DFT results

compound & space group & case & functional & result \\
\hline
Ba$_2$ScBiN$_6$ & P4/mmm & - & DFT-HSE06 & density of states within about 0.2 eV of the Fermi level 0.785 states/eV per atom \\
B19 WIr & - & +2.4% [001] uniaxial strain, lateral dimensions fixed & r2SCAN+D3(BJ) & density of states within about 0.2 eV of the Fermi level 0.639 states/eV per atom; energy relative to the unstrained cell 15.82 meV/atom; uniaxial stress, positive in tension 14.04 GPa \\